* tetragonal barium aluminum niobium oxide Ba₂AlNbO₆ in P4/mmm: DFT (PBE) shear modulus (VRH average) 100.1 GPa, Young's modulus (Voigt–Reuss–Hill average) 246.0 GPa, elastic modulus C11 286.8 GPa, elastic modulus C12 100.2 GPa, elastic modulus C13 99.56 GPa
* tetragonal thallium indium selenide TlInSe₂ in I4/mcm: PET-OMat-S (machine-learned potential) bulk modulus B0 22 GPa
* hexagonal intermetallic Lu₃Fe₆Ni₂Ga in P6₃/mmc: DFT (PBE) highest spin moment of any atom 2.080 μB
* monoclinic PtNiGeSi in P2₁/m, +2% uniaxial strain along [100]: DFT (PBE) longest Ge bond length in the first coordination shell 2.631 Å, mean transverse strain ε_trans -0.741 %